Calculated properties

Q: What does r2SCAN+rVV10 give for the added W atom (originally bonded to 4 W) on W(110) with an adatom (1.77 nm² cell)?
A: The Bader charge of the W atom is -0.19 e and the length of the W atom's shortest bond to the surface is 2.44 Å.